PbCl2-type CaF2, at p = 2.5 GPa
functional: DFT (PBEsol)
enthalpy relative to the fluorite structure: 24.66 meV/atom

TiO2 (space group P42/nmc), at 6 GPa
functional: SevenNet-0+D3(BJ) (machine-learned potential)
enthalpy relative to the fluorite structure: -59.93 meV/atom